{"compound": "adsorbate-free Co(0001)", "system": "surface Co atom (bonded to 9 Co, and to Cl and Ti of the adsorbate; 0.2 Å above the adsorbate-free surface's top heavy atom) beside the adsorbed product of the step TiCl4 → TiCl3* + Cl*, coverage 1.19 × 10¹⁴ cm⁻²", "method": "PBEsol ΔSCF on r²SCAN+rVV10 geometries", "remark": "its lab check passed, but had no case like this; the product may have lower forms; about the mean of a spin-split line", "E_B(Co 2p3/2) − E_B(substrate Co 2p3/2) [eV]": -0.19}